BEEF-vdW predicts that Au3 Ge1 La1 (Cm, No. 8) (remark: doubtful: it relaxed to a cell whose proportions differ from the given one's by over 8%) has a DOS within ~0.2 eV of EF of 0.408 states/eV per atom.
r2SCAN gives Ca3Al4Sn2 (P-62m) (remark: doubtful) a DOS within ~0.2 eV of EF of 0.293 states/eV per atom.
PBEsol gives TaNbV3 (Cm) a DOS within ~0.2 eV of EF of 1.533 states/eV per atom.
r2SCAN gives Ag1 Au2 Zn1 (P4mm, No. 99) a DOS within ~0.2 eV of EF of 0.254 states/eV per atom, an average vF of 11.96 10⁵ m/s, a ħω_p (directional average) of 8.249 eV, a basal-plane Drude plasma energy ħω_p of 8.315 eV, an unscreened plasma frequency along c of 8.116 eV and an orientation-averaged ρλ product of 9.467 10⁻¹⁶ Ω m².
optB86b-vdW predicts that Ge2 P1 Ta6 (P-62m, No. 189) has a DOS within ~0.2 eV of EF of 0.843 states/eV per atom.
OFR2 predicts that Al1 Cu1 Ga1 Ru1 (F-43m, No. 216) has a DOS within ~0.2 eV of EF of 0.434 states/eV per atom and an average vF of 6.497 10⁵ m/s.
HSE06 gives Ga1 Ni1 Ti2 (P4/mmm, No. 123) a DOS within ~0.2 eV of EF of 0.665 states/eV per atom, an average vF of 2.801 10⁵ m/s, an elastic constant C11 of 133.3 GPa, an elastic constant C12 of 174.1 GPa, an elastic constant C13 of 121.3 GPa and an elastic constant C33 of 212.7 GPa.
WC gives Co2 Fe1 N1 Pd1 (P4/mmm, No. 123) a DOS within ~0.2 eV of EF of 0.946 states/eV per atom, a spin polarization near EF of -63.56 % and a highest spin moment of any atom of 2.646 μ_B.
HSE06 gives NiAs-type SnCu (+3% shear strain between [0001] and [11-20]) a DOS within ~0.2 eV of EF of 0.269 states/eV per atom, an average vF of 13.25 10⁵ m/s, an E(ε) − E(0) of 3.682 meV atom⁻¹ and a tangential stress of 1.915 GPa.
SCAN+rVV10 predicts that Cu1 Hf1 Zn1 Zr1 (P4mm, No. 99) (on the lattice of HfZrPdZn) has a DOS within ~0.2 eV of EF of 1.070 states/eV per atom and an average vF of 2.129 10⁵ m/s.
HISS gives B1 Mg2 Pd2 Pt4 (I4/mmm, No. 139) a DOS within ~0.2 eV of EF of 0.215 states/eV per atom.
LDA (VWN) predicts that Ni1 Pt1 Te4 (P2/m, No. 10) has a DOS within ~0.2 eV of EF of 0.500 states/eV per atom.
PBEsol predicts that As1 Bi2 P1 Sc4 (P2/m, No. 10) has a DOS within ~0.2 eV of EF of 0.384 states/eV per atom, an arithmetic mean of the Voigt and Reuss shear moduli of 34.70 GPa, an isotropic Young's modulus in the Voigt–Reuss–Hill (VRH) scheme of 90.98 GPa, a ν_VRH of 0.311, an aggregate compressional wave velocity VP of 4.391 km s⁻¹ and a transverse acoustic velocity vT in polycrystalline form of 2.300 km s⁻¹.
WC gives Cu1 Nb1 Ru2 Ta2 (P4mm, No. 99) a DOS within ~0.2 eV of EF of 0.769 states/eV per atom.
LDA predicts that C3 Pb1 Si3 Sn1 (Pm, No. 6) (+2% biaxial strain in the (001) plane) has a DOS within ~0.2 eV of EF of 0.267 states/eV per atom, an E(ε) − E(0) of 7.533 meV atom⁻¹ and a mean in-plane stress σ∥ (positive = tensile) of 4.286 GPa.
HSE06 gives Cu1 Hf2 Mo1 (Fm-3m, No. 225) a DOS within ~0.2 eV of EF of 0.538 states/eV per atom and an average vF of 5.138 10⁵ m/s.
HSE06 gives C1 Ge3 Pb1 Si3 (Amm2, No. 38) (+1.5% biaxial strain in the (010) plane) a DOS within ~0.2 eV of EF of 0.212 states/eV per atom, an E(ε) − E(0) of 2.970 meV atom⁻¹ and a mean in-plane stress σ∥ (positive = tensile) of 1.601 GPa.
WC predicts that Al1 C1 Si1 Y2 (P4/mmm, No. 123) (on the lattice of Y2GaAlC) has a DOS within ~0.2 eV of EF of 0.506 states/eV per atom.
HSE12 predicts that C1 N1 Nb1 Ta1 (Pmm2, No. 25) (on the lattice of TaWCN) has a DOS within ~0.2 eV of EF of 0.365 states/eV per atom and an average vF of 5.128 10⁵ m/s.
SCAN+rVV10 predicts that Ca1 Mg3 (P6₃/mmc, No. 194) (on the lattice of Mg3Y) has a DOS within ~0.2 eV of EF of 0.574 states/eV per atom.
LDA gives Cu1 Pt1 (P4/mmm, No. 123) (on the lattice of PtPd) a DOS within ~0.2 eV of EF of 1.024 states/eV per atom and an average vF of 3.686 10⁵ m/s.
LDA (VWN) predicts that Al1 Cu1 Pt2 (P4/mmm, No. 123) has a DOS within ~0.2 eV of EF of 0.186 states/eV per atom and an average vF of 5.811 10⁵ m/s.
BEEF-vdW gives I2 K3 N4 Na1 (Cm, No. 8) a DOS within ~0.2 eV of EF of 0.673 states/eV per atom.
PBEsol gives InGa (P-6m2) a DOS within ~0.2 eV of EF of 0.438 states/eV per atom, an average vF of 13.56 10⁵ m/s, a ħω_p (directional average) of 10.51 eV, a basal-plane Drude plasma energy ħω_p of 10.23 eV, an unscreened plasma frequency along c of 11.05 eV and an orientation-averaged ρλ product of 6.691 10⁻¹⁶ Ω m².